compound; symmetry; case; theory; remark; result
monoclinic HfO2; P21/c; S on O's site next to Zr on Hf's site, charge 0, on the O site with 3 Hf at 2.04 to 2.14 Å; DFT-r2SCAN; -; "net Bader charge of one oxygen atom located 3.2 Å from the centre of the defect -1.35 e; net Bader charge of one oxygen atom located 3.3 Å from the centre of the defect -1.35 e; net Bader charge of one hafnium atom located 3.5 Å from the centre of the defect 2.65 e; 2-atom average of the O net atomic charge (Bader) at 3.5 Å from the defect center -1.35 e; net Bader charge of one oxygen atom located 3.7 Å from the centre of the defect -1.30 e; net Bader charge of one oxygen atom located 3.8 Å from the centre of the defect -1.35 e"
baddeleyite (zirconia); -; complex of Ge substituting for Zr and Hf substituting for Zr, q = -2; DFT-r2SCAN; -; "2-atom average of the O net atomic charge (Bader) at 1.3 Å from the defect center -1.31 e; net Bader charge of one oxygen atom located 2.5 Å from the centre of the defect -1.32 e; 2-atom average of the O net atomic charge (Bader) at 2.6 Å from the defect center -1.33 e; 2-atom average of the O net atomic charge (Bader) at 3.0 Å from the defect center -1.33 e; net Bader charge of one oxygen atom located 3.3 Å from the centre of the defect -1.36 e; net Bader charge of one zirconium atom located 3.3 Å from the centre of the defect 2.65 e"
(101) face of alpha-cristobalite SiO2 carrying 4.9 hydroxyls per square nanometre as single silanols; -; "O atom (in ClHOSb; bonded to H and Sb; accepting an H bond from O, donating an H bond to O) of the adsorbed product of the step O-SbCl2* + H2O → O-SbCl(OH)* + HCl (earlier: SbCl3 binds at O-H and loses Cl as HCl), 0.61 nm⁻² coverage"; r2SCAN on r2SCAN+rVV10 geometries; "the product may have lower forms; less sure, as electrons probably drifted into a level that the hole pulls down"; "atoms-in-molecules (AIM) charge on O with the core vacancy present and its charge counted -0.80 e; adsorbate's uptake of Bader electrons in response to core ionisation (overstates the charge transfer) 0.16"
OH-covered β-Ga2O3(010) (terminal hydroxyl density 5.8 nm⁻², bridging hydroxyl density 5.8 nm⁻²); -; "O atom (bonded to H and C; donating an H bond to O) of intact adsorbed HCOOH, 0.73 nm⁻² coverage"; r2SCAN on r2SCAN+rVV10 geometries; "partly dissociated, with a bond stretched by over 18%; at best metastable, as a reacted form is lower"; "Bader effective charge of oxygen in the ground state -1.21 e; atoms-in-molecules (AIM) charge on O with the core vacancy present and its charge counted -0.69 e; adsorbate's uptake of Bader electrons in response to core ionisation (overstates the charge transfer) 0.20"
hydroxylated (1-102) surface of α-Al2O3 with OH coverages of 4.1 nm⁻² (terminal) and 4.1 nm⁻² (bridging); -; "surface O atom (bonded to 3 Al, and to Al of the adsorbate; 1.2 Å below the adsorbate-free surface's top heavy atom) beside reacted AlMe3 (split into C2H6Al (on Al and O) and CH3 (on Al)), 0.82 nm⁻² coverage"; r2SCAN on r2SCAN+rVV10 geometries; other products may be lower; "Bader effective charge of oxygen in the ground state -1.68 e; atoms-in-molecules (AIM) charge on O with the core vacancy present and its charge counted -0.98 e"
La2O3(0001) (hexagonal, hydroxylated, 10.0 OH/nm²); -; "O atom (in C3H8AlO2; bonded to C and Al; accepting 2 H bonds from O) of the adsorbed product of the step O-AlMe(OiPr)* + H2O → O-Al(OH)(OiPr)* + CH4 (earlier: AlMe2(OiPr) monomer binds at O-H and loses Me as CH4), 0.83 nm⁻² coverage"; r2SCAN on r2SCAN+rVV10 geometries; "one of several forms of this termination; the surface is metastable, as it has a lower form; the product may have lower forms"; Bader effective charge of oxygen in the ground state -1.38 e
rhombohedral LaAlO3; R-3c; N on O's site next to a vacancy of Al, charge +2; DFT-r2SCAN; -; "2-atom average of the O net atomic charge (Bader) at 1.7 Å from the defect center -0.75 e; net Bader charge of one oxygen atom located 2.5 Å from the centre of the defect -1.44 e; net Bader charge of one oxygen atom located 2.6 Å from the centre of the defect -1.45 e; net Bader charge of one aluminum atom located 2.6 Å from the centre of the defect 2.48 e; 2-atom average of the O net atomic charge (Bader) at 2.8 Å from the defect center -1.56 e; 4-atom average of the La net atomic charge (Bader) at 2.9 Å from the defect center 2.15 e"